{"compound": "rhombohedral Pb3Ge2O7", "space_group": "R-3c, no. 167", "method": "DFT (PBEsol)", "theoretical density [g/cm³]": 7.113, "average nearest-neighbour interatomic distance [Å]": 1.898, "cell parameter a [Å]": 10.40, "cell parameter along the c axis [Å]": 39.46, "⟨d⟩ from the Ge site to its 4 NNs [Å]": 1.769}
{"compound": "Li4ZrS4", "space_group": "I-42m", "method": "r2SCAN meta-GGA", "theoretical density [g/cm³]": 2.083, "average nearest-neighbour interatomic distance [Å]": 2.438, "cell parameter a [Å]": 6.015, "cell parameter along the c axis [Å]": 10.89, "⟨d⟩ from the Li site to its 4 NNs [Å]": 2.546}
{"compound": "rhombohedral Mg3Zn2STe4", "space_group": "R3m, no. 160", "method": "r2SCAN meta-GGA", "theoretical density [g/cm³]": 4.191, "average nearest-neighbour interatomic distance [Å]": 2.633, "cell parameter a [Å]": 4.359, "cell parameter along the c axis [Å]": 53.90, "⟨d⟩ from the Mg site to its 4 NNs [Å]": 2.723}
{"compound": "tetragonal YVNO", "space_group": "P4/mmm, no. 123", "method": "HSE06 hybrid DFT", "theoretical density [g/cm³]": 5.703, "average nearest-neighbour interatomic distance [Å]": 2.258, "cell parameter a [Å]": 3.309, "cell parameter along the c axis [Å]": 4.516, "⟨d⟩ from the Y site to its 6 NNs [Å]": 2.313}
{"compound": "tetragonal Hf2Cu2GaSiAs2", "space_group": "P-4m2, no. 115", "method": "r2SCAN meta-GGA", "theoretical density [g/cm³]": 9.464, "average nearest-neighbour interatomic distance [Å]": 2.588, "cell parameter a [Å]": 3.655, "cell parameter along the c axis [Å]": 9.608, "⟨d⟩ from the Ga site to its 8 NNs [Å]": 2.716}
{"compound": "Ba2ZnSeO6", "space_group": "Fm-3m", "method": "DFT (PBEsol)", "theoretical density [g/cm³]": 6.826, "average nearest-neighbour interatomic distance [Å]": 2.068, "cell parameter a [Å]": 7.943, "⟨d⟩ from the Zn site to its 6 NNs [Å]": 2.124}
{"compound": "rhombohedral Sn5S2SeTe2", "space_group": "R-3m, no. 166", "method": "r2SCAN meta-GGA", "theoretical density [g/cm³]": 5.886, "average nearest-neighbour interatomic distance [Å]": 3.003, "cell parameter a [Å]": 4.303, "cell parameter along the c axis [Å]": 52.36, "⟨d⟩ from the Sn site to its 6 NNs [Å]": 3.039}
{"compound": "cubic CsPbCl3", "space_group": "Pm-3m", "system": "+1% uniaxial strain along [110]", "method": "r2SCAN meta-GGA", "theoretical density [g/cm³]": 4.049, "average nearest-neighbour interatomic distance [Å]": 3.067, "shortest center-to-vertex distance in the Cl coordination polyhedron [Å]": 2.836, "longest Cl–X distance (X = first-shell neighbor) [Å]": 2.841, "mean lateral strain ε_lat [%]": -0.377, "observed": "unstrained CsPbCl3 (cubic perovskite, Pm-3m): density = 4.168 g/cm³ (323 K, X-ray density)"}